Simulation summary

With WC, we obtain for tetragonal Ge₂Pd (I4/mcm, tetragonal) a DOS near EF (about ±0.2 eV) of 0.406 states/eV per atom.

With GGA-PBEsol, we obtain for tetragonal Al₂MnNi₃ (P4/mmm, tetragonal) (-2.25% uniaxial strain along [100], other dimensions held) a DOS near EF (about ±0.2 eV) of 0.547 states/eV per atom, an electron spin polarization in an energy window around EF of -19.93 %, a highest spin magnetic moment among all atomic sites of 3.373 μ_B, a strain energy Es of 4.155 meV atom⁻¹ and an axial stress under uniaxial loading (tensile positive) of -5.116 GPa.

With LDA, we obtain for Cu (+0.8% uniaxial strain along [111]) a DOS near EF (about ±0.2 eV) of 0.287 states/eV per atom, a ⟨vF⟩ of 11.20 10⁵ m/s, a strain energy Es of 0.377 meV atom⁻¹ and an axial stress under uniaxial loading (tensile positive) of 1.688 GPa.

With r²SCAN, we obtain for monoclinic ordered NbW₀.₅Mo₀.₅ (P2/m, monoclinic) (-3.6% biaxial strain in the (100) plane) a DOS near EF (about ±0.2 eV) of 0.603 states/eV per atom, a ⟨vF⟩ of 6.717 10⁵ m/s, a strain energy Es of 35.53 meV atom⁻¹ and a ⟨σ∥⟩ (tension positive) of -10.17 GPa.

Calculations on AsCNb₂ MAX phase (P6₃/mmc, hexagonal) with LDA (VWN) yield a DOS near EF (about ±0.2 eV) of 0.355 states/eV per atom.

With optB88-vdW, we obtain for moncheite (PtTe₂) (remark: doubtful: it relaxed to a cell whose proportions differ from the given one's by over 8%) a DOS near EF (about ±0.2 eV) of 0.425 states/eV per atom and a ⟨vF⟩ of 5.066 10⁵ m/s.

Calculations on a 2D form of NbS₂ (+6% biaxial strain in its plane) with GFN1-xTB (tight binding) yield a DOS near EF (about ±0.2 eV) of 1.594 states/eV per atom, a strain energy Es of 54.06 meV atom⁻¹ and a mean normal membrane stress (tension positive) of 4.128 N/m.

With r²SCAN, we obtain for orthorhombic CuPd₃ (Cmmm, orthorhombic) a DOS near EF (about ±0.2 eV) of 1.026 states/eV per atom.